Calculated properties

Formula & System & Method & Remark & Mean optical permittivity \\
\hline
Y-doped tetragonal (P42/nmc) Hf0.5Zr0.5O2 with Y on 6.25% of cation sites and compensating vacancies on 1.56% of O sites & lattice-matched to the polar phase's (001) plane under -1% biaxial strain, own minimum-energy orientation, cation disorder from a single Hf15Zr15Y2O63 SQS & DFT (r2SCAN) & not checked against measurements & 4.84 \\
Ce-doped t-ZrO2 (P42/nmc, 6.25% Ce on cation sites) & lattice-matched to the polar phase's (111) plane under -1% biaxial strain, own minimum-energy orientation, cation disorder from a single Zr30Ce2O64 SQS & DFT (LDA) & not checked against measurements & 5.76 \\
tetragonal ZrO2 (P42/nmc) with cation sites 3.12% occupied by Ge and O sites 3.12% vacant, uncompensated & fully relaxed, single Zr31GeO62 SQS & DFT (LDA) & not checked against measurements & 6.04 \\
P21/c monoclinic Hf0.5Zr0.5O2 with 12.5% Y and 6.25% Ge cation-site substitution and 3.12% compensating O-site vacancies & fully relaxed, single Hf13Zr13Y4Ge2O62 SQS & DFT (LDA) & not checked against measurements & 4.94 \\
Be-doped tetragonal (P42/nmc) Hf0.5Zr0.5O2 with Be on 6.25% of cation sites and compensating vacancies on 3.12% of O sites & fully relaxed, single Hf15Zr15Be2O62 SQS & DFT (r2SCAN) & not checked against measurements; the tetragonal cell is distorted, and is tetragonal only on average & 4.67 \\
Ca-doped tetragonal (P42/nmc) Hf0.5Zr0.5O2 with Ca on 3.12% of cation sites and compensating vacancies on 1.56% of O sites & lattice-matched to the polar phase's (111) plane under -1% biaxial strain, own minimum-energy orientation, cation disorder from a single Zr16Hf15CaO63 SQS & DFT (LDA) & not checked against measurements; the tetragonal cell is distorted, and is tetragonal only on average & 5.30 \\
polar orthorhombic (Pca21) ZrO2 with Ti on 3.12% of the cation sites & stress-free, one quasi-random Zr31TiO64 cell & DFT-PBEsol & not checked against measurements & 5.59 \\
Al,F-codoped polar orthorhombic Hf0.5Zr0.5O2 (Pca2₁) with Al on 12.5% of cation sites and F on 6.25% of anion sites & fully relaxed, single Hf14Zr14Al4O60F4 SQS & r2SCAN+rVV10 & not checked against measurements; a more distorted form of the stress-free polar phase is lower & 4.57 \\